Relaxed structures from a DFT study of an ordered alloy with Fe on 1 of 8 Al sites in AlN (P63mc); wurtzite structure, neutral Al7FeN8 cell of symmetry P3m1, in shear on (10-10) along [-12-10]

They can include metastable forms, forms that only their symmetry keeps from distorting, and reference structures, such as a clean host or a free molecule. Many lattices were held, and may come from another functional.

The crystal with its guest (Al7FeN8, net moment 5 μB), relaxed in r2SCAN with the lattice free:
{"group": "P3m1", "cell": {"a": 6.241, "c": 5.006}, "sites": [["Al", "1a", 0, 0, 0.5024], ["Al", "3d", 0.0023, 0.5011, 0.5023], ["Al", "3d", 0.1662, 0.3324, 0.0016], ["Fe", "1c", "2/3", "1/3", 0.0024], ["N", "1a", 0, 0, 0.1216], ["N", "1c", "2/3", "1/3", 0.6077], ["N", "3d", 0.0102, 0.5051, 0.1241], ["N", "3d", 0.1663, 0.3327, 0.622]]}
